With HSE06 hybrid DFT, we obtain for Fe₂BeSi (space group I4/mmm) a calculated band gap E_g of 0.00 eV.